Calculated properties

Compound; Symmetry; System; Functional; Remark; Result; expt.
LaNa3Se3; R-3; -; rMGGAC; -; hole effective mass mh* harmonically averaged over directions 1.068 m₀; -
ordered VReS1.5Te2.5; P3m1; -; r²SCAN+rVV10; doubtful; net magnetic moment μ 0.24 Bohr magnetons per atom; -
Sc5Co4In; P4/mmm; -; LDA; doubtful; E_f -0.44 eV/atom; -
Al2Se3S2; Cm; using the Ga2Se3S2 cell parameters; LDA; -; hole effective mass mh* harmonically averaged over directions 2.329 m₀; -
GeIn4STe6; P-3m1; -1% (0001) biaxial strain; r²SCAN+rVV10; -; average volume per atom 29.2 Å³/atom; -
Fe2Pt; P-3m1; at 10 GPa; optB86b-vdW; -; net magnetic moment μ 1.97 Bohr magnetons per atom; -
WSbBi; I4/mmm; [001] axis strained by +1.6%, remaining dimensions unchanged; r²SCAN+rVV10; -; "mean nearest-neighbour (NN) spacing 2.881 Å; minimum first-shell coordination distance d_min of Sb 2.945 Å; distance from antimony to the furthest atom in its first coordination sphere 3.241 Å"; -
Ir2ZnAl; P4/mmm; -; r2SCAN; -; average volume per atom 13.5 Å³/atom; -
PtNi3Si4; Cmc21; applied [100]–[010] shear of +1.5%; GFN1-xTB (tight binding); doubtful: it relaxed to a cell whose proportions differ from the given one's by over 8%; "energy relative to the unstrained structure 0.201 meV per atom; shear component of the stress tensor 0.317 GPa"; -
LaCuAl; P-6m2; -; r2SCAN; -; "DOS within ~0.2 eV of EF 0.872 states/eV per atom; average Fermi velocity 3.163 10⁵ m/s"; -
In4Ga3P6Sb; R3m; -; PET-OMat-S (machine-learned potential); -; average volume per atom 25.3 Å³/atom; -
rhombohedral Bi2Te3; R-3m; +1.6% uniaxial strain along [0001]; HSE06+D3; -; "lattice parameter a 4.368 Å; unit cell dimension c 31.67 Å; D_calc 7.624 g/cm3; mean nearest-neighbour (NN) spacing 3.085 Å; minimum first-shell coordination distance d_min of Te 3.045 Å; distance from tellurium to the furthest atom in its first coordination sphere 3.247 Å"; "unstrained Bi2Te3 (R-3m): density = 7.7 g/cm³ (300 K); unstrained Bi2Te3 (tellurobismuthite, R-3m): a = 4.38, c = 30.6 Å (natural mineral, trace Se, X-ray powder diffraction)"